According to r2SCAN on HSE06 geometries, the Fe(Ga)-Zn(Ga) complex in wurtzite gallium mononitride (charge -1, spin 5/2, about Cs symmetry, nucleus: N with 2 Ga at 1.91 Å, 1 Fe at 1.92 Å and 1 Zn at 2.03 Å, 1.92 Å from the atom with the most spin) (remark: in a test radical the isotropic part was over 25% off the all-electron value) has an isotropic ¹⁴N hyperfine coupling a of 6.82 MHz and an axial ¹⁴N hyperfine coupling b (A∥ = a + 2b) of 0.91 MHz.
According to PBEsol on HSE06 geometries, the Ca(Al)-H(i) complex in wurtzite aluminium nitride (charge -1, spin 1/2, about Cs symmetry, nucleus: N with 4 Al at 1.90 to 1.94 Å, 2.29 Å from the atom with the most spin) (remark: this charge is never the stable one) has an isotropic ¹⁴N hyperfine coupling a of 8.98 MHz, an axial ¹⁴N hyperfine coupling b (A∥ = a + 2b) of 3.10 MHz, a quadrupole coupling eQVzz/h of ¹⁴N of 0.15 MHz and a net spin on the atom (in its Voronoi cell) of 0.060 electrons.